Computed values

At the vdW-DF-cx level, TiW3Si2C6 in P3m1 (remark: doubtful: it includes the strain energy of another functional's geometry) shows a formation energy of 0.24 eV per atom.
According to r2SCAN, tungsten chromium platinum carbide (WCr2PtC) in P4/mmm (+1% biaxial strain in the (001) plane) has a lattice constant a of 3.983 Å, a lattice constant c of 4.066 Å, a density of 12.74 g/cm³, a mean distance to the nearest neighbour of 2.165 Å, a shortest distance from C to its first shell of neighbours of 1.991 Å and a longest distance from C to its first shell of neighbours of 2.033 Å.
At the PBEsol level, lanthanum zinc silicide (La2Zn3Si) in Fmmm shows a volume of 21.8 Å³ per atom.
At the HSE06 level, zirconium cobalt arsenide (Zr2CoAs2) in P6_3/mmc shows an elastic Debye temperature of 425.5 K.